Calculated properties

When the gas-phase oxygen transfer MoO2Br2 + CO → MoOBr2 + CO2 is calculated with transition-state theory with Eckart tunneling on PBE0-D3(BJ)//ωB97X-D3(BJ) (remark: the same calculation in ωB97M-V missed its lab check on rates; needs a change of spin, so may be far slower), the log10 of the HPL rate coefficient (cm³ molecule⁻¹ s⁻¹) on the singlet PES at 100 °C is -27.7, the log10 of the HPL rate coefficient (cm³ molecule⁻¹ s⁻¹) on the singlet PES at 200 °C is -24.7, the log10 of the HPL rate coefficient (cm³ molecule⁻¹ s⁻¹) on the singlet PES at 300 °C is -22.8 and the log10 of the HPL rate coefficient (cm³ molecule⁻¹ s⁻¹) on the singlet PES at 400 °C is -21.4.
We ran r2SCAN+rVV10 on Si$_{2}$H$_{6}$/hydroxylated m-ZrO$_{2}$($\bar{1}$11), bridging OH density 4.5 nm⁻² (molecularly adsorbed at 0.75 per nm²) (remark: a bond of the surface opens; some Bader basins are ill defined) and found that its Bader net charge on the adsorbed molecule or its fragments is 0.17 e.